When NpFe (Fd-3m) is calculated with r2SCAN, the net moment is 0.5 μB per atom.